Calculated properties

Crystal; System; Functional; Remark; Nuclear quadrupole coupling constant C_Q of ¹⁷O [MHz]
amorphous InGaZnO_x (In/Ga/Zn molar ratio 2/3/1); O atom (bonded to 2 In and 1 Ga at 1.86 to 2.11 Å), quenched sample no. 6, free of defects; r2SCAN with semicore states; "such values missed their lab check; a learned potential made the glass"; 4.66